Computed values

| compound | space group | theory | remark | mixing energy relative to BaIrO3 and SrIrO3 in the P63mc structure [meV per atom] |
|---|---|---|---|---|
| ordered Ba0.5Sr0.5IrO3 | P3m1 | rVV10 | doubtful: the cell and its end members may not have kept one structure | 6.283 |